Calculated properties

According to PBEsol at r²SCAN's lattice, Nb on Zr's site next to Si on Zr's site in monoclinic ZrO2 (P21/c) (charge +1, C1 symmetry) has a mean Si–O distance (defect Si to 3 O neighbours) of 1.674 angstrom.
According to HSE06 at r²SCAN's lattice, the complex formed by substitutional N on the O site and substitutional Si on the In site in c-In$_{2}$O$_{3}$ (charge state +4, C1 symmetry) (remark: the defect has a further local mode, which wasn't calculated) has a mean Si–O distance (defect Si to 3 O neighbours) of 1.630 angstrom and a mean N–O distance (defect N to 2 O neighbours) of 1.439 angstrom.
According to HSE06 at r²SCAN's lattice, the complex formed by substitutional Si on the Al site and an Al-site vacancy in sapphire (Al$_{2}$O$_{3}$) (charge state +1, C3 symmetry) (remark: the ground state's spin is unsure) has a mean Si–O distance (defect Si to 3 O neighbours) of 1.762 angstrom.
According to PBEsol at r²SCAN's lattice, the complex formed by substitutional Mg on the Hf site and substitutional Si on the Hf site in ordered Hf$_{0.5}$Zr$_{0.5}$O$_{2}$ (Pc) (polar o-phase, Hf/Zr on alternating (001) planes, q = -2, defect point group C1) has a mean Si–O distance (defect Si to 3 O neighbours) of 1.644 angstrom.
At the RPBE at r²SCAN's lattice level, the complex formed by substitutional N on the O site and Si on the Hf site in HfSiO$_{4}$ (I4$_{1}$/amd) (q = 0, point group Cs) (remark: may depend on the cell's size and k-points) shows a mean Si–O distance (defect Si to 3 O neighbours) of 1.838 angstrom and a d$_{min}$(N–Si) at the defect of 1.764 angstrom.
According to r2SCAN, the complex formed by substitutional Si on the Hf site and substitutional W on the Hf site in baddeleyite-type HfO$_{2}$ (charge state 0, C1 symmetry) has a mean Si–O distance (defect Si to 3 O neighbours) of 1.667 angstrom and a total spin moment m$_{spin}$ of 2 Bohr magnetons.